Computed values

formula, case, method, remark, result
orthorhombic (Pca2_1) Hf0.5Zr0.5O2(111) ferroelectric capacitor with Re(0001) electrodes at zero bias, "cation-ordered monodomain film of 6 cation layers, hcp Re electrodes strained to the film lattice, sharp interfaces, P relative to cubic fluorite", r²SCAN+rVV10, not checked against measurements, out-of-plane zero-field polarization of the structure in the film's middle (counted from cubic fluorite) 34.2 μC/cm²; electric displacement field in the film's middle 34.7 μC/cm²; out-of-plane strain in the film's middle (relative to the bulk at the same in-plane lattice) 0.0 %; mean out-of-plane polar cation-anion offset in the bulk 0.17 Å
reaction AlH3(N(CH3)3)* → AlH3* + N(CH3)3* on Al/Co-terminated CoAl(110) precovered with 6.6 CO per nm², slab cell with a surface area of 0.91 nm², rev-vdW-DF2, "this method missed its lab check on clean surfaces' barriers; no saddle, and the path may rise further", energy of the proposed path's top above the adsorbed reactant 1.30 eV; energy of the proposed path's top relative to the gas-phase reactant -1.67 eV
rutile SnO2, "Fe interstitial (Fe_i), 1 × 10^20 defects per cm^3, each with charge +2 and 4 unpaired electrons, no phonon scattering by free carriers", HSE06 (partly with r²SCAN force constants) + T-matrix and Boltzmann transport, the same calculation in r2SCAN missed its lab check on dopants that give free carriers; the defect's scattering is probably a little low; leaves out scattering by the defect's spin or reorientation, mean phonon-defect scattering rate from the force-constant change alone (1.5 THz) 2.5 ns⁻¹; mean phonon-defect scattering rate from the force-constant change alone (2 THz) 10 ns⁻¹; mean phonon-defect scattering rate from the force-constant change alone (3 THz) 70 ns⁻¹; mean phonon-defect scattering rate from the force-constant change alone (4 THz) 84 ns⁻¹; mean phonon-defect scattering rate from the force-constant change alone (6 THz) 100 ns⁻¹; mean phonon-defect scattering rate from the force-constant change alone (8 THz) 130 ns⁻¹
P at the Σ13 (320)[001] symmetric tilt grain boundary in fcc Cu, 1 solute atom per 0.69 nm², RPBE, the same calculation in r2SCAN missed its lab check, segregation energy from a substitutional site in bulk Cu (negative if bound) (most stable site) -0.73 eV